| Crystal | Case | Method | Remark | As 3d binding-energy shift from gaseous AsH3, with the solid referenced to the VBM of GaAs and the gas to the vacuum level [eV] |
|---|---|---|---|---|
| HfO2 on (110) GaAs | mean line of the regular As atoms inside the GaAs in a stack | r2SCAN ΔSCF on HSE06 geometries | one small model of the interface | -8.25 |